unsupported 6-cation-layer ZrO2 (100) slab cleaved from the monoclinic P21/c phase, with 2 NH in place of 2 O per face in a 28 Å² surface unit cell | r2SCAN+rVV10 (remark: not checked against measurements) | interlayer relaxation between cation layers 1 and 2 relative to the bulk (numbered from the surface, averaged over both faces) -5.8 % | interlayer relaxation between cation layers 2 and 3 relative to the bulk (numbered from the surface, averaged over both faces) -0.3 % | interlayer relaxation between cation layers 3 and 4 relative to the bulk (numbered from the surface, averaged over both faces) -0.3 %
zirconium ad-atom on a single freestanding sheet of 2H-phase MoS2 | HSE06 (remark: such values missed their lab check) | double donor level (+1/+2) above E_v 0.53 eV | double donor level (+1/+2) below E_c 1.69 eV | Fermi-level position of the +2/+1 charge-state transition, with the vacuum level as zero -5.85 eV
amorphous InGaZnO_x (In/Ga/Zn molar ratio 3/1/2), In atom (bonded to 5 O at 2.03 to 2.49 Å), melt-quench model no. 3, without defects | r2SCAN with semicore states (remark: such values missed their lab check, which had only other elements; a learned potential made the glass) | ¹¹⁵In C_Q 225 MHz
AlN, oxygen at the nitrogen position, orientational average, O in an off-center position, net defect charge -1, free-carrier scattering omitted | PBEsol (partly with r2SCAN force constants) + T-matrix and Boltzmann transport (remark: the same calculation in r2SCAN missed its lab check on dopants that give free carriers; the defect's scattering is probably a little low) | lattice thermal conductivity at 300 K for a defect concentration of 1 × 10¹⁷ cm⁻³ 311 W m⁻¹ K⁻¹ | lattice component of the thermal conductivity at 300 K with 1 × 10¹⁸ defects per cm³ 300 W m⁻¹ K⁻¹ | lattice heat conductivity for 1 × 10¹⁹ defects per cubic centimeter at 300 K 243 W m⁻¹ K⁻¹ | κ_latt(300 K) at a defect concentration of 1×10²⁰ cm⁻³ 112 W m⁻¹ K⁻¹ | lattice thermal conductivity at 300 K for a defect concentration of 1 × 10²¹ cm⁻³ 30.5 W m⁻¹ K⁻¹
amorphous InGaZnO_x (In/Ga/Zn molar ratio 5/1/6), O atom (neighbours Ga at 1.82 Å (which has 4 O), Zn at 1.90 Å (4 O), Zn at 1.95 Å (5 O)), no defects, quench #2, broadening = 1 eV, energy calibrated to expt. ZnO peak | LAK with a full core hole on r2SCAN geometries (remark: not checked against measurements; a learned potential made the glass) | O K-edge σ_abs at peak 1 of 3 0.93 Mb | O K-edge absorption cross section at the 2nd of 3 peaks 0.77 Mb | oxygen K-edge X-ray absorption cross section at peak 3 of 3 0.79 Mb
short-circuited Al/KNbO3/Al heterostructure (tetragonal P4mm film, all layers (001)-oriented), 16 cation planes thick, ending in NbO2 below and KO above, fcc Al strained to fit the film, abrupt single-domain model, at the top electrode | spin-polarized r2SCAN+rVV10 on geometries relaxed without spin (remark: the same calculation in r2SCAN+rVV10 missed its lab check; an electrode reconstructed; sensitive to the k-mesh; carriers spilled into the film in r2SCAN+rVV10, so barriers and fields reflect a pinned band edge, not the interface; includes any change in the interface's bonding) | ferroelectric modulation of the electron barrier height (polarisation away from minus towards the electrode) 0.29 eV
gaseous Se(OH)(OMe)⁺, doublet, cation of: hydroxo(methoxo)selenium | ωB97X-D3(BJ) | Hirshfeld charge on Se 0.73 e | hydroxo ligand Hirshfeld charge q(OH) 0.09 e | methoxo ligand charge (Hirshfeld) 0.18 e | Se Hirshfeld spin population 0.65 | spin population (Hirshfeld) of the hydroxido ligand 0.14 | methoxido ligand spin population from Hirshfeld analysis 0.21
gas-phase dissociative electron attachment e⁻ + ZrMe3 → ZrMe2 + CH3⁻ | B2GP-PLYP-D3(BJ)//ωB97X-D3(BJ) (remark: not checked against measurements; a ground state's spin is unsure) | 0 K thermochemical limit for the reaction 3.21 eV
monoclinic HfO2 (P2_1/c), phosphorus at the oxygen position, 3-coordinate O site, mean O–Hf bond length 2.08 Å, spin-only moments 1 μB (charge +6) and 0 μB (charge +5), charge +5 in a higher-lying local minimum | HSE06 (remark: it has rearranged away from the named sites; one charge is never the lowest (negative U); an unsure charge correction; such values missed their lab check) | structural relaxation energy of the q = +6 state from the atomic positions of the q = +5 state 2.11 eV | structural relaxation energy of the q = +5 state from the atomic positions of the q = +6 state 2.22 eV
adsorbed CH3NC(CH3)N on Cu(111) | rev-vdW-DF2 | nearest surface Cu distance from adsorbate N 1.95 Å | longest C–N bond in the adsorbed species 1.46 Å | C–C bond length in the adsorbate 1.50 Å
low-density amorphous structure of InGaZnO4 at 5.53 grams per cubic centimetre, In atom (neighbours O at 2.09, 2.10, 2.13, 2.19 and 2.21 Å; H at 2.23 Å; nearest metal Ga at 2.95 Å; 2.23 Å from the defect) at an O vacancy holding two H (charge +1; as two H on metals; the missing O was bonded to 2 In, 1 Ga and 1 Zn; nearest metals Ga at 1.7 Å, Zn at 2.0 Å, In at 2.6 Å, In at 2.9 Å and Ga at 3.1 Å) | r2SCAN (remark: a learned potential made the glass; the structure isn't a minimum in HSE06; this method's Ga and In couplings were 30 to 70% too small in two measured radicals; the isotropic part lacks core polarization; this form is never the stable one in HSE06) | A_iso(¹¹⁵In) -37.7 MHz | smallest-magnitude principal value of the ¹¹⁵In hyperfine tensor -25.9 MHz | ¹¹⁵In A-tensor principal value (middle by absolute value) -40.4 MHz | principal ¹¹⁵In hyperfine coupling constant of greatest magnitude -46.8 MHz
amorphous ternary oxide containing indium and gallium in a mole ratio of 1 to 5, Ga atom (bonded to 5 O at 1.87 to 1.99 Å), melt-quench model no. 2, without defects | HSE06 on r2SCAN geometries (remark: such values missed their lab check; a learned potential made the glass) | nuclear quadrupole coupling constant C_Q of ⁷¹Ga 17.1 MHz
otherwise hydrogen-covered (000-1) face of 4H-SiC with bilayer steps, reaction SiH3* + H* → SiH2* + H2(g) (elimination from an adsorbed fragment; the group's H leaves with the other site's H) at an atom of a step's edge and the lower terrace's nearest (Si-SiH3 and C-H), 2.62 nm² slab cell | r2SCAN+rVV10 (remark: not checked against measurements) | ΔE_rxn (separated products) 0.86 eV | energy of reaction to the adsorbed products (desorption not included) 0.82 eV | E_des (product) 0.04 eV
reaction Rh(hfac)* → Rh* + hfac* on Rh(211), hfac: hexafluoroacetylacetonate | r2SCAN+rVV10//rev-vdW-DF2 (remark: the same calculation in rev-vdW-DF2 missed its lab check; the barrier may be too low, as DFT didn't follow the whole path; the saddle is mainly another motion than the bond's breaking; the slab's lower magnetic state isn't used) | activation barrier relative to the adsorbed reactant 0.74 eV
adsorbate-free Ir(111), C atom (in CO; bonded to O, and to Ir of the surface; one of 2 alike) of the adsorbed product of the step W(CO)5* → W(CO)4* + CO* (earlier: W(CO)6 dissociates at its bond to CO), 0.98 nm⁻² coverage | RPBE ΔSCF on r2SCAN+rVV10 geometries (remark: its lab check passed, but had no case like this; the product may have lower forms) | C 1s binding energy (referenced to the Fermi level, calibrated to one measured line) 285.95 eV
interstitial hydrogen in amorphous indium gallium zinc oxide (In:Ga:Zn = 1:3:2), average over sites | DD-PBE0 (remark: a learned potential made the glass; not checked against measurements) | E_a,min (single proton hop to another O, q = +1) 0.72 eV
wurtzite Zn0.67Mg0.33O with Be on 16.7% of the cation sites, stress-free, one quasi-random Zn24Mg16Be8O48 cell | LDA (remark: not checked against measurements) | ε_⊥(0) relative to c at fixed strain 7.61 | low-frequency dielectric constant for E ∥ c, clamped cell 8.59
two-atom system of uncharged Sc and Te in free space, spin treatment: unrestricted, state: lowest found | scalar-relativistic r2SCAN | ⟨S²⟩ value at R = 1.2 Å 3.76 | ⟨S²⟩ value at R = 1.3 Å 3.76 | ⟨S²⟩ value at R = 1.4 Å 0.98 | ⟨S²⟩ value at R = 1.5 Å 3.76 | ⟨S²⟩ value at R = 1.6 Å 0.75 | ⟨S²⟩ value at R = 1.8 Å 0.76
rhenium film strained to the in-plane lattice constant of bare cubic TaN(100) | RPBE (remark: the same calculation in r2SCAN+rVV10 missed its lab check on wetting; depends on the slab's thickness, as the crystal is unstable; includes a change of the substrate itself; a form with a torn or sheared substrate is lower; a soft, vacancy-free slab, unlike the real crystal; the slab's layers can slide, which moves energies by 0.2 eV) | energy change per atom on transferring metal from its unstrained bulk to monolayer 2 -0.65 eV
dried non-crystalline SiO2 featuring exposed, strained Si sites and free OH groups at an areal density of 1.4 nm⁻², HfCl4 adsorbed on a full inhibitor layer of butanethiol (bound by BuSH → C4H9S* + H*; 0.7 per nm²), lateral cell area: 1.45 nm² | transition-state theory on optB88-vdW//r2SCAN+rVV10 (remark: not checked against measurements; one patch of a glass that a learned potential made; the slab has a lower form; with estimated vibrations) | Arrhenius E_a for molecular desorption at 250 °C 1.06 eV | decadic logarithm of the molecular desorption rate constant in s⁻¹ at 150 °C 5.0 | decadic logarithm of the molecular desorption rate constant in s⁻¹ at 250 °C 7.5 | decadic logarithm of the molecular desorption rate constant in s⁻¹ at 350 °C 9.1
AuAl2 (Fm-3m), Cl trapped at a vacancy of Au, Cl next to 8 Al | r2SCAN+rVV10 on rescaled r2SCAN geometries (remark: not checked against measurements; it has a very soft mode at the vacancy, so its vibrations are rough) | Cl–vacancy binding energy (relative to interstitial Cl, positive for attraction, with r2SCAN ZPE correction) 2.89 eV
intermediate complex in the gas-phase protolytic reaction between MoO2Br2 and N2H4 forming MoO2(NH2NH)Br and HBr, S = 0, reacting bonds present: only the original H-N and the newly formed Mo-N | r2SCAN-D4//ωB97X-D3(BJ) (remark: not checked against measurements) | H_rel (298 K, separated reactants as zero) -6.0 kJ mol⁻¹
clean Si-Co-Si trilayer-terminated CoSi2(111), Si atom (in ClHSi; bonded to H and Cl, and to Co and Si of the surface) of reacted SiH2Cl2 (split into ClH2Si (on Co and Si) and Cl (on Co and Si)), 0.91 nm⁻² coverage | r2SCAN ΔSCF on r2SCAN+rVV10 geometries (remark: its lab check passed, but had no case like this; other products may be lower) | Si 2p3/2 binding energy (referenced to the Fermi level, calibrated to one measured line) 100.60 eV | E_B(Si 2p3/2) − E_B(substrate Si 2p3/2) 1.21 eV | Si 2p3/2 core-level shift excluding final-state screening, relative to the same line of the substrate 0.79 eV | ΔBE_final(Si 2p3/2) vs. substrate peak 0.42 eV
gas-phase Si2H6 oxidative addition at (acac)Rh(COD) forming (acac)Rh(SiH3)2(COD), acac: acetylacetonate, cod: 1,5-cyclooctadiene | transition-state theory with Eckart tunneling on PW6B95-D3(BJ)//ωB97X-D3(BJ) (remark: the same calculation in ωB97M-V missed its lab check on rates; may be far slower at low pressure) | common logarithm of the high-pressure limiting rate coefficient in cm³ molecule⁻¹ s⁻¹ at 100 °C -20.9 | common logarithm of the high-pressure limiting rate coefficient in cm³ molecule⁻¹ s⁻¹ at 200 °C -19.7 | common logarithm of the high-pressure limiting rate coefficient in cm³ molecule⁻¹ s⁻¹ at 300 °C -18.9 | common logarithm of the high-pressure limiting rate coefficient in cm³ molecule⁻¹ s⁻¹ at 400 °C -18.3